First-principles data

According to DFT (r2SCAN), Fe substituting for Co in LaCoAs2 [C2/m] (1 in 8) (remark: doubtful: the cells may differ in a second way, such as a distortion that only some of them made, so their differences needn't come from the stated change) has a lattice constant a of 5.732 Å, a b of 5.732 Å, a lattice constant c of 10.40 Å and a change in average atomic volume of 0.775 %.

According to DFT-PBEsol, Ni substituting for Ir (site 1 of 2) in Ir2Co3 [P-6m2] (25% Ni) has a lattice constant a of 2.601 Å, a lattice constant c of 20.14 Å, an average distance from the dopant site to its 12 nearest neighbors of 2.522 Å and a change in average atomic volume of -2.843 %.

At the DFT (r2SCAN) level, Ga substituting for Hg in HgZn3Te4 [Pmn21] (1 in 4) shows a lattice constant a of 8.774 Å, a b of 7.602 Å, a lattice constant c of 7.222 Å and a change in average atomic volume of -0.055 %.

According to r2SCAN+D3(BJ), ZrHfS3Se [Cm] has a lattice constant a of 24.67 Å, a b of 3.674 Å, a lattice constant c of 6.362 Å, a crystallographic density D$_x$ of 5.302 g/cc, a ⟨d$_{NN}$⟩ of 2.559 Å and a β (conventional cell) of 104.9 deg.

According to hybrid DFT (HSE06), an ultrathin sheet of tin zinc sulfide SnZnS$_2$ has a lattice constant a of 3.804 Å, a b of 10.39 Å and a height difference Δz between the highest and lowest atoms of 2.999 Å.

At the DFT (r2SCAN) level, the palladium gallium germanide Pd$_8$GaGe$_2$ [Immm] shows a lattice constant a of 4.013 Å, a b of 7.068 Å and a lattice constant c of 11.66 Å.

At the DFT (r2SCAN) level, Se-site As in Ca$_4$SeTe$_3$ [Cmmm] (1-in-4 replacement) shows a lattice constant a of 8.823 Å, a b of 12.56 Å, a lattice constant c of 4.458 Å, an average distance from the dopant site to its 6 nearest neighbors of 3.047 Å and a change in average atomic volume of 0.057 %.

According to DFT (r2SCAN), Se-site Sb in a sheet of NbWS$_3$Se (1-in-6 replacement) has a lattice constant a of 3.301 Å, a b of 5.714 Å, a height difference Δz between the highest and lowest atoms of 3.697 Å, an average distance from the dopant site to its 3 nearest neighbors of 2.848 Å and an areal strain based on area per atom of -0.739 %.

At the rVV10 level, Ta substituting for Nb (site 1 of 2) in ZrNb2MoS8 [P3m1] (1 in 6) shows a lattice constant a of 3.391 Å, a lattice constant c of 24.62 Å, an average distance from the dopant site to its 6 nearest neighbors of 2.500 Å and a change in average atomic volume of -0.050 %.

At the DFT (r2SCAN) level, intermetallic YRh$_2$Zn$_3$ [P6/mmm] shows a lattice constant a of 5.251 Å and a lattice constant c of 4.145 Å.

According to hybrid DFT (HSE06), Ba$_3$CaGe$_2$O$_8$ [P$\bar{3}$m1] has a lattice constant a of 5.907 Å and a lattice constant c of 7.477 Å.

At the DFT (r2SCAN) level, Ni substituting for Sn in chalcopyrite CdSnP2 [I-42d] (1 in 8) shows a lattice constant a of 5.904 Å, a lattice constant c of 11.34 Å, an average distance from the dopant site to its 4 nearest neighbors of 2.196 Å and a change in average atomic volume of -3.203 %.